Computed values

We ran DFT (r2SCAN) on the (100) surface of MoRu3 (space group Pmmn) (ending in MoRu3 over MoRu3) and found that its isotropic surface stress f (tensile positive) is 2.8 N/m.

When the (101) surface of LuCu2 (space group Imma) (ending in 2 Cu over Lu) is calculated with DFT (r2SCAN), the isotropic surface stress f (tensile positive) is 0.0 N/m.

We ran DFT (r2SCAN) on the (001) surface of magnesium tin oxide MgSn2O3 (space group Pnma, orthorhombic) (Sn-terminated, with O beneath) and found that its isotropic surface stress f (tensile positive) is 1.2 N/m.

When the (01-12) surface of zirconium niobium carbide ZrNb3C4 (space group R-3m, rhombohedral) (terminated by half a layer of C, with half a layer of Nb, half a layer of C and ZrNb beneath) is calculated with DFT (r2SCAN), the isotropic surface stress f (tensile positive) is 0.9 N/m.